- W2Si in I4/mcm: optB86b-vdW magnetic moment 0.00 μB per atom
- Sc2CoCuSn2 in P-4m2: r²SCAN magnetic moment 0.00 μB per atom
- orthorhombic indium orthovanadate: HSE06+D3 magnetic moment 0.00 μB per atom
- Fe3Rh in Fm-3m: r²SCAN magnetic moment 2.40 μB per atom; vs experimental value: Fe0.75Rh0.25 (alloy): saturation moment per atom 2.39 μB (0 K)